{"compound": "clean Ag(111) single-crystal surface", "system": "ordered monolayer of the alkyne C6H10 (R-C≡CH → RCC* + ½ H2, R = butyl), grafting density 3.97 molecules/nm², 2 per simulation cell", "method": "rev-vdW-DF2", "remark": "this kind of calculation missed its lab check; such changes were mostly too negative", "change in work function on coating [eV]": -1.47}
{"compound": "rutile TiO2", "space_group": "P42/mnm", "system": "vanadium (V, which isn't a vacancy) on Ti's site, net spin 0 μB at charge +1 and 1 μB at charge 0", "method": "DD-r²SCAN", "remark": "depends on the cell's size; such barriers missed their lab check, and real ones can be far lower", "Marcus capture barrier (electron capture at charge +1) [eV]": 0.05}